Computed values

Task: estimate the vdW-DF3-opt1 result for the (100) face of Mo3Ti2Si3 in Ibam, no. 72 (film thickness 9.6 Å) (remark: doubtful: it includes the strain energy of another functional's geometry).
Answer: surface energy per unit area 2.95 J m⁻²

Q: What does DFT-LDA give for InCu2Au in I-4m2, no. 119?
A: The density of states within about 0.4 eV of the Fermi energy is 0.285 states/eV per atom.

Q: What does r2SCAN meta-GGA give for the (0001) surface of Au3SnBi3 in R-3 (11.3 Å film)?
A: The surface energy per unit area is 0.36 J m⁻².

Q: What does MS-PBEl give for Sr3Zn11 in Immm (remark: doubtful: it includes the strain energy of another functional's geometry)?
A: The E_f is -0.16 eV per atom.